r2SCANh predicts that monoclinic Ga6Lu7RbSi2O24 [C2, no. 5] has a mean atomic volume of 13.5 Å^3/atom.
DD-r2SCANH with spin-orbit coupling predicts that monoclinic titanium tin oxide (Ti3SnO7) [P21/m, no. 11] has an offset of the lowest direct gap above the band gap computed with DD-r²SCANH of 0.17 eV.
r2SCAN+rVV10 predicts that the (213) tetragonal hafnium(IV) fluoride surface [I4/mmm, no. 139] has an IP of 10.04 eV.
r²SCAN gives Co2P [Pnma] a G of 87 GPa and a modulus of elasticity of 229 GPa.